Computed values

crystal & space group & system & method & remark & result \\
\hline
Bi4Te3S3 & R3m & electrons & HSE06 + SOC & - & thermopower at 900 K for a doping level of 1e+18 cm⁻³ -20 uV/K; thermopower at 900 K for a doping level of 1e+19 cm⁻³ -40 uV/K \\
CoNi$_{4}$Cu$_{5}$ & C2/m, #12 & - & r2SCAN + SOC & - & Co orbital magnetic moment (spin quantization axis along [−0.85 0 1]) 0.072 μB \\
NbIr(100) deposited on BiOF(001) & - & - & r2SCAN+rVV10 with HSE06 band edges & this method failed a lab check: a barrier's change between two metals on one substrate & n-type SBH 2.14 eV \\
monolayer PbBi$_{2}$Te$_{4}$ stacked on monolayer Bi$_{2}$Te$_{3}$ & - & - & r2SCAN+rVV10 with HSE06 band edges & - & band offset CBM(PbBi$_{2}$Te$_{4}$) − CBM(Bi$_{2}$Te$_{3}$) 0.051 eV \\
LaIrPtIn$_{5}$ & Imm2, #44 & - & r2SCAN & - & electric field gradient V$_{zz}$ at Ir 4.83 ×10²¹ V/m²; electric field gradient asymmetry η at the iridium nucleus 0.32 \\
type-II clathrate Ge & Fd-3m & holes & r2SCAN + SOC & The undoped crystal's own electrons and holes change the coefficient by 10 μV/K or more up to 10¹⁸ per cm³ at 900 K, and the second set's often at heavier doping and lower temperature too. Those values hang on the gap, and on giving electrons and holes the same relaxation time. r2SCAN usually makes a gap too narrow. In the DFT code and without spin-orbit coupling, HSE06 gives these bands a gap of 1.43 eV & maximum power factor per unit relaxation time (PF/τ) at 600 K 33 ×10¹⁰ W/(m K² s); maximum power factor per unit relaxation time (PF/τ) at 900 K 45 ×10¹⁰ W/(m K² s) \\
K$_{3}$NpSb$_{3}$Se$_{8}$ & R$\bar{3}$m, #166 & - & r2SCAN+rVV10 & - & cohesive energy E$_{c}$ 3.47 eV per atom; mass density 4.88 g/cc \\
UHg3Rb2Br6 & C2/m & - & r2SCAN+rVV10 & - & n-type DOS effective mass 7.5 m_e; CB effective density of states at 300 K 5.1e+20 per cm³; energy of the next same-spin conduction band above the lowest conduction band 0.39 eV; spin splitting between the conduction band edges 1.01 eV; hole effective mass 3.5 m_e; m$_{h}$* (DOS) 2.2 m_e \\
Ca$_{4}$C$_{3}$S & P$\bar{1}$, #2 & - & r2SCAN & - & per-atom electron population of the occupied C(2p) states 3.6; per-atom electron population of the occupied S(3p) states 5.4; occupied S 3p band center relative to the Fermi level -4.43 eV \\
LiCl(001)/Cd(0001) interface & - & - & r2SCAN+rVV10 & - & interfacial separation 3.45 angstrom \\
V$_{4}$MnGa & P4/mmm, #123 & - & r2SCAN + SOC & - & MAE density 0.065 MJ/m³; magnetic anisotropy ΔE 0.0068 meV per magnetic atom \\
BaIr$_{2}$Si$_{2}$ & I4/mmm, #139 & - & r2SCAN & - & abs(C$_{Q}$) for Ir 216 MHz; position of the highest-frequency peak in the iridium NQR spectrum 108 MHz \\
VCrP$_{2}$ & Pmc2$_{1}$, #26 & - & r2SCAN + SOC & - & Cr orbital magnetic moment (spin quantization axis along c) -0.010 μB; orbital moment of Cr for a-axis magnetisation -0.010 μB \\
Fe/α-Ga$_{2}$O$_{3}$(0001) stack & - & - & r2SCAN & - & interfacial energy 1.75 J/m² \\
RbSn$_{2}$(PO$_{4}$)$_{3}$ & R$\bar{3}$, #148 & point defect Al$_{\mathrm{Sn}}$, 6c position, (x, y, z) = (0, 0, 0.15), growth chemical potentials minimizing the defect's E$_{form}$ & r2SCAN with HSE06 band edges & further charges may be stable & E$_{form}$ at the VBM (q = 0) 1.58 eV \\
Co$_{2}$Ni$_{5}$Ir$_{2}$ & P$\bar{1}$, #2 & - & r2SCAN + SOC & - & Co orbital magnetic moment (spin quantization axis along [1 −0.08 −0.92]) 0.093 μB; Ir orbital magnetic moment (spin quantization axis along [1 −0.08 −0.92]) 0.053 μB; Co orbital magnetic moment (spin quantization axis along [1 −0.28 0.57]) 0.099 μB; Ir orbital magnetic moment (spin quantization axis along [1 −0.28 0.57]) 0.082 μB \\